Calculated properties

RPBE run on TaSiAs [P4/nmm], (001) surface, slab: large finished: DFT-RPBE NH₃ adsorption energy = -0.12 eV